DFT results

crystal & symmetry & case & functional & remark & result \\
\hline
RuNiIr & I4mm, tetragonal & - & PBEsol & - & lowest optical phonon at the zone centre (negative if imaginary) 158.9 cm⁻¹; resistivity from phonons at 300 K (in the basal plane) 10.11 μΩ cm; resistivity from phonons at 300 K (along c) 15.06 μΩ cm; electron-phonon coupling constant λ 0.445; electrons' mean free path at 300 K 4.718 nm \\
VReSb$_4$ & Cm, monoclinic & - & HSE06 & - & energy of formation 0.05 eV/atom \\
Ga3Al2P3N2 & R3m & - & MGGAC & doubtful: so small a gap may close between the k-points & computed band gap 0.04 eV \\
Ba$_3$In$_2$As$_3$P & C2, monoclinic & - & PBEsol & without LO-TO splitting & top optical phonon 295 cm-1 \\
Sr$_2$TiZrO$_6$ & C2/m, monoclinic & - & HSE06 & - & computed band gap 4.20 eV \\
WRu$_2$Ni & P4/mmm, tetragonal & +2% [001] uniaxial strain, lateral dimensions fixed & HSE06 & - & computed band gap 0.00 eV \\
SrCa3Zn2 & P4/mmm & - & revTPSS & - & density of states within about 0.2 eV of the Fermi level 0.834 states/eV per atom \\
RbMgBiBr$_6$ & P312, trigonal & - & HSE06 & - & energy of formation -1.40 eV/atom \\
VSe$_2$ & R3m, rhombohedral & under an applied pressure of 4 GPa & PBEsol+DMFT & - & largest lasting moment of a d shell in the paramagnet 0.531 μB; largest instantaneous moment of a d shell 1.865 μB; mass enhancement of the quasiparticles 1.534 \\
LaCuSn$_3$ & I4mm, tetragonal & - & LDA & - & computed band gap 0.00 eV \\
SrN$_2$ & C2/c, monoclinic & - & r2SCAN & - & density of states within about 0.2 eV of the Fermi level 0.456 states/eV per atom \\
Nb$_3$Co$_2$Cu & P$\bar{3}$m1, trigonal & uniaxial strain ε = -1% along [11$\bar{2}$0] & PBEsol & - & density of states within about 0.2 eV of the Fermi level 0.826 states/eV per atom; energy relative to the unstrained cell 0.892 meV/atom; uniaxial stress, positive in tension -2.094 GPa \\